First-principles data

GGA-PBEsol run on diantimony trioxide in Pccn finished: hole mass (harmonic mean over directions) = 0.810 m_e
SevenNet-0 (machine-learned potential) run on Ta2CN in P-6m2, +2.4% uniaxial strain along [0001], other dimensions held finished: energy relative to the unstrained cell = 11.78 meV/atom, uniaxial stress, positive in tension = 13.47 GPa
GGA-PBE run on ordered NiGe0.25Si0.75 in R3, +1% biaxial strain in the (0001) plane finished: strain normal to the (0001) plane = -1.073 %
GGA-PBE run on La2PbSnO6 in R-3, +1.2% uniaxial strain along [11-20] finished: energy relative to the unstrained cell = 0.853 meV/atom, uniaxial stress, positive in tension = 1.508 GPa